Calculated properties

Formula; Space group; Case; Theory; Remark; Result
LaPdHg; P-62m; (10-10) surface, 6.7 Å film; hybrid DFT (HSE06); doubtful; density of states within about 0.2 eV of the Fermi level 0.575 states/eV per atom
Ba3Pd2Ge4; -; (110)-oriented film, ≈8-Å-thick layer with the outermost Pd substituted by Pt, indices in the ordered crystal's lattice basis; DFT (r2SCAN); -; density of states within about 0.2 eV of the Fermi level 0.599 states/eV per atom
Pt4Zn3Ga(100) surface; I4/mmm; 8.0 Å thin film; DFT (r2SCAN); -; density of states within about 0.2 eV of the Fermi level 0.299 states/eV per atom
ScZrRuAg; P4mm; -; hybrid DFT (HSE06); -; "density of states within about 0.2 eV of the Fermi level 0.627 states/eV per atom; mean Fermi velocity 4.036 10⁵ m/s"
SrGaSi(11-20) surface; P-6m2; 10.4 Å thin film; DFT (PBEsol); -; density of states within about 0.2 eV of the Fermi level 0.404 states/eV per atom
IrIn5(100) surface; I4/mcm; 3.5 Å thin film; DFT (PBEsol); -; density of states within about 0.2 eV of the Fermi level 0.430 states/eV per atom
SrAg2Al2(100) surface; I4/mmm; 8.7 Å thin film; rev-vdW-DF2; doubtful; density of states within about 0.2 eV of the Fermi level 0.628 states/eV per atom
Hf2In5; -; (100)-oriented film, with a thickness of about 10 Å; v2-sregTM; -; density of states within about 0.2 eV of the Fermi level 0.725 states/eV per atom
Ti3B4; Immm; -; MS-B86bl; -; density of states within about 0.2 eV of the Fermi level 0.319 states/eV per atom
Hf2CBi(11-20) surface; P63/mmc; 8.5 Å thin film; AM05; doubtful; density of states within about 0.2 eV of the Fermi level 0.494 states/eV per atom
La2Ir2Cu(100) surface; Immm; 8.6 Å thin film; DFT (PBEsol); doubtful; density of states within about 0.2 eV of the Fermi level 0.703 states/eV per atom
TaNiGa(10-10) surface; P-62m; 10.9 Å thin film; hybrid DFT (HSE06); -; density of states within about 0.2 eV of the Fermi level 0.609 states/eV per atom
YMnAu4; P4/mmm; (110) surface, 5.0 Å film; DFT (PBEsol); doubtful; "density of states within about 0.2 eV of the Fermi level 0.581 states/eV per atom; spin polarisation near the Fermi level -32.71 %"
MnRhNiAl(110) surface; F-43m; 4.1 Å thin film; TM; -; "density of states within about 0.2 eV of the Fermi level 0.496 states/eV per atom; spin polarisation near the Fermi level 11.20 %; largest spin moment on one atom 3.787 μB"
Y3AgZn2; P4/mmm; -; rMS-RPBEl; -; density of states within about 0.2 eV of the Fermi level 0.832 states/eV per atom
TiMoN(100) surface; P4/nmm; 7.6 Å thin film; DFT (PBEsol); -; density of states within about 0.2 eV of the Fermi level 0.730 states/eV per atom